DFT results

Crystal	Space group	System	Theory	Result
ZnPt3O6	No. 65	-	DFT-r2SCAN	lattice contribution to the thermal conductivity along a at 300 K (Boltzmann transport, r2SCAN functional) 21.60 W/(m·K); b-axis lattice thermal conductivity at 300 K from the Boltzmann transport equation with r2SCAN 16.79 W/(m·K); r2SCAN BTE lattice thermal conductivity along c at 300 K 27.38 W/(m·K); Λ at κ_cum/κL = 0.5 (r2SCAN phonon BTE, 300 K) 124.7 nm; κL (avg., isotopically pure, 300 K, r2SCAN-BTE) 22.27 W/(m·K); fractional four-phonon contribution to the inverse lifetime of heat-carrying phonons at 300 K from Boltzmann transport theory at the r2SCAN level 10.6 %
BeB2C2	Pmmn	-	DFT-r2SCAN	calculated VBM–CBM gap 0.42 eV
La4Ga3Ge	No. 25	-	DFT-r2SCAN	transport spin polarisation Pt (negative for minority spin) 31 %; ωp,min over all directions 1.57 eV; largest principal value of the plasma frequency tensor 3.16 eV; ρλ product 32.3 10⁻¹⁶ Ω m²; ρ0λ along the optimal transport axis 17.2 10⁻¹⁶ Ω m²; resistivity × electron MFP, worst axis 61.7 10⁻¹⁶ Ω m²
AuAlSiO4	No. 161	-	DFT-r2SCAN	formation enthalpy -2.26 eV atom⁻¹
HfTiSb	No. 62	-	DFT-r2SCAN	solar absorptance of a flat surface 47 %; visible light transmission (VLT) at 10 nm film thickness 28 %; plasmonic quality factor −ε1/ε2 at 633 nm 0.00; spectral reflectance at 633 nm 50 %; a* minus b* in the CIE L*a*b* colour space 0.2
Ca2V3O8	No. 12	-	r²SCAN+U, with HSE06's ε∞	top of the phonon spectrum at Γ with the LO–TO correction applied 849 1/cm; width of the negative-permittivity region between 770 and 1250 cm⁻¹ 0 1/cm
Y4ZrN5	No. 12	spin-orbit: if heavy	phonons alone in r²SCAN, at 300 K	electron-phonon resistivity ρe-ph at T = 300 K 19.99 μΩ cm; electron MFP at 300 K (r²SCAN, incl. SOC correction if any) 12.7 nm
ThMn6Ga2Sn4	No. 191	-	DFT-r2SCAN	G-modulus 54 GPa; tensile modulus 131 GPa